DFT results

When amorphous silicon-tellurium (45 at.% Si and 55 at.% Te) is calculated with r2SCAN+rVV10 (remark: a learned potential made the glass), the harmonic specific heat at 500 K is 0.290 J/(g K) and the harmonic specific heat at 600 K is 0.293 J/(g K). When amorphous Ti-doped Ta₂O₅ (15 cation % Ti) is calculated with r2SCAN with HSE06's shift (remark: a learned potential made the glass), the calculated Tauc gap is 4.438 eV and the refractive index at a wavelength of 633 nm is 2.162. We ran r2SCAN+rVV10 on a-Sn-In-Si-Hf-O (cation ratio Sn:In:Si:Hf = 37:31:23:9) (remark: a learned potential made the glass; this method failed its lab check; its conductivities tend to be low) and found that its thermal conductivity at 600 K from Allen-Feldman theory is 0.784 W/m-K. When a-Zn-Zr-O (cation ratio Zn:Zr = 70:30) is calculated with r2SCAN+rVV10 (remark: a learned potential made the glass), the harmonic specific heat at 100 K is 0.222 J/(g K), the harmonic specific heat at 150 K is 0.321 J/(g K), the harmonic specific heat at 200 K is 0.395 J/(g K), the harmonic specific heat at 250 K is 0.448 J/(g K), the harmonic specific heat at room temperature is 0.486 J/(g K) and the harmonic specific heat at 400 K is 0.532 J/(g K). When a-Si₃₂.₄Al₉.₁O₁₈.₇N₃₉.₈ is calculated with r2SCAN+rVV10 (remark: a learned potential made the glass; this method failed its lab check; its conductivities tend to be low), the thermal conductivity at 100 K from Allen-Feldman theory is 0.479 W/m-K, the thermal conductivity at 150 K from Allen-Feldman theory is 0.769 W/m-K, the thermal conductivity at 200 K from Allen-Feldman theory is 0.992 W/m-K, the thermal conductivity at 250 K from Allen-Feldman theory is 1.16 W/m-K, the thermal conductivity at 400 K from Allen-Feldman theory is 1.46 W/m-K and the thermal conductivity at 500 K from Allen-Feldman theory is 1.56 W/m-K. We ran r2SCAN+rVV10 on a-Si-La-B-O (cation ratio Si:La:B = 50:33:17) (remark: a learned potential made the glass) and found that its harmonic specific heat at 500 K is 0.624 J/(g K) and its harmonic specific heat at 600 K is 0.658 J/(g K). We ran DFT-r2SCAN on a-Nb-Si-Ti-O (cation ratio Nb:Si:Ti = 43:35:22) (remark: a learned potential made the glass) and found that its static dielectric constant is 13.960. We ran DFT-r2SCAN on a-Al-La-Hf-Lu-O (cation ratio Al:La:Hf:Lu = 34:26:25:15) (remark: a learned potential made the glass) and found that its static dielectric constant is 16.452.